Calculated properties

With SCAN, we obtain for a (0 1 0)-oriented surface of baddeleyite-type titania (7.3 Å thick film) a computed band gap of 2.28 eV. As measured, bulk TiO2 (anatase, I41/amd) has a band gap of 3.28 eV (commercial powder, 9 m2/g).

Calculations on the Ca$_{La}$ defect (19-fold site) in La$_2$Ti$_2$SiO$_9$ (C2/m) (1 out of 4) with PBEsol yield a lattice constant a of 16.98 Å, a lattice constant b of 5.718 Å, a c-axis length of 7.620 Å, a mean shortest interatomic distance from the doping site of 2.218 Å and a change in cell volume per atom of -0.561 %.

With LDA, we obtain for IrPS$_3$Se (C2/m) (remark: doubtful: it includes the strain energy of another functional's geometry) a formation energy of -0.36 eV/atom.

Calculations on a (1 0 1)-oriented surface of TiPd$_3$Zn$_2$ (P4/mmm) (11.0 Å thick film) with r2SCAN+D3(BJ)-ATM yield a surface energy per unit area of 2.01 J/m^2.